Simulation summary

HSE06 on r2SCAN geometries gives an O atom (bonded to 3 Ga; 2.81 Å from the defect) at an O vacancy (charge +2; the missing O was bonded to 2 Ga and 1 Zn; nearest metals Zn at 2.2 Å, Ga at 2.7 Å, Ga at 3.3 Å, Ga at 3.5 Å and Zn at 3.5 Å) in gallium zinc oxide (amorphous, 2 Ga per 1 Zn) (remark: such values missed their lab check; a learned potential made the glass) a quadrupole coupling C_Q of ¹⁷O of 6.27 MHz.

r2SCAN gives an O atom (bonded to 1 In, 1 Ga and 1 Zn at 1.86 to 2.11 Å) in a-In–Ga–Zn–O with cation ratio In:Ga:Zn = 1:4:1 (defect-free quenched configuration #8) (remark: such values missed their lab check; a learned potential made the glass) a quadrupole coupling C_Q of ¹⁷O of 4.15 MHz and a field-gradient asymmetry η of 0.33.